DFT results

Crystal & Symmetry & System & Theory & Result \\
\hline
Cu2HgSnTe3S & Cm & electron carriers & HSE06 + spin-orbit coupling & peak thermoelectric power factor per relaxation time at room temperature for a thermopower magnitude of 100 μV/K or more 2.2 ×10¹⁰ W/(m K² s); peak thermoelectric power factor per relaxation time at 600 K for a thermopower magnitude of 100 μV/K or more 7.2 ×10¹⁰ W/(m K² s); peak thermoelectric power factor per relaxation time at 900 K for a thermopower magnitude of 100 μV/K or more 15 ×10¹⁰ W/(m K² s) \\
HoPO4 & I41/amd & hole carriers & HSE06 & maximum PF/τ at room temperature 18 ×10¹⁰ W/(m K² s); maximum PF/τ at 600 K 50 ×10¹⁰ W/(m K² s); maximum PF/τ at 900 K 68 ×10¹⁰ W/(m K² s) \\
Ge3Te2Se & P3m1 & hole carriers & HSE06 + spin-orbit coupling & peak thermoelectric power factor per relaxation time at room temperature for a thermopower magnitude of 100 μV/K or more 9.4 ×10¹⁰ W/(m K² s); peak thermoelectric power factor per relaxation time at 600 K for a thermopower magnitude of 100 μV/K or more 34 ×10¹⁰ W/(m K² s) \\
MgZnS2 & Pmc21 & holes & HSE06 + spin-orbit coupling & maximum PF/τ at room temperature 14 ×10¹⁰ W/(m K² s); maximum PF/τ at 600 K 37 ×10¹⁰ W/(m K² s); maximum PF/τ at 900 K 57 ×10¹⁰ W/(m K² s) \\